Calculated properties

Q: What does LDA on r2SCAN+rVV10 geometries give for a shorted capacitor of polar (Pca21) HfO2 (111) between Ru(0001) electrodes (10 cation planes thick, hcp Ru strained to fit the film, abrupt single-domain model, polarization counted from cubic fluorite) (remark: not checked against measurements)?
A: The out-of-plane E-field in the film (negative if depolarizing) is 0.9 MV/cm.